## TlGeBrF2 (No. 11)
r2SCAN+rVV10 results
mean electron mass: 0.63 electron masses

## double perovskite Eu2HoTaO6
r2SCAN results
mean electron mass: 1.10 electron masses

## Cs2InCrF6 (No. 225)
r2SCAN+U results
mean electron mass: 9.10 electron masses

## RbPu2Cl7 (No. 65)
r2SCAN+rVV10 results
mean electron mass: 6.70 electron masses